When MgLa₂SiO₆ in #87 (+2.4% (001) biaxial strain, out-of-plane dimension fixed) is calculated with r2SCAN+D3(BJ)-ATM, the mean electronic relative permittivity is 4.351, the long-wavelength refractive index (mean over directions) is 2.086 and the birefringence (extraordinary less ordinary index) is 0.029.
When Ti3Cu4 in I4/mmm (-0.5% uniaxial strain along [001]) is calculated with MACE-MPA-0 (machine-learned potential), the lowest optical phonon at the zone centre (negative if imaginary) is 107.6 cm⁻¹.
When monoclinic hafnium dioxide in #14 (pressurized to 4 GPa) is calculated with DD-RSH-CAM, the theoretical band gap is 6.77 eV. Experimentally, HfO2 (monoclinic, P21/c) at ambient pressure has a band gap of 6.0 eV (approximate).
When Sr₂SCl₂ in #166 is calculated with PET-OMAD-S+D3(BJ) (machine-learned potential), the formation energy is -2.50 eV per atom.